First-principles data

Pb2HfTiO6 (lead hafnium titanium oxide) [I4/m, No. 87], under biaxial strain of +1.6% in the (001) plane, other dimensions fixed
functional: GGA-PBEsol
average nearest-neighbor distance: 2.130 angstrom
distance from hafnium to the closest atom in its first coordination shell: 2.072 angstrom
longest Hf–neighbour distance in the first coordination sphere: 2.091 angstrom

Ga5P2As2Sb [R3m, No. 160], ε_biax = -2.4% in the (10-10) plane
functional: PET-MAD-S 1.6+D3(BJ) (machine-learned potential)
E(ε) − E(0): 11.63 meV atom⁻¹
mean biaxial stress (tension positive): -3.602 GPa

NiAs-type MoN, under biaxial strain of +1.6% in the (11-20) plane, other dimensions fixed
functional: SevenNet-l3i5 (machine-learned potential)
E(ε) − E(0): 13.65 meV atom⁻¹
mean biaxial stress (tension positive): 12.89 GPa

TaSe2 (tantalum selenide), two-dimensional crystal
functional: GGA-PBE
WF: 5.4 eV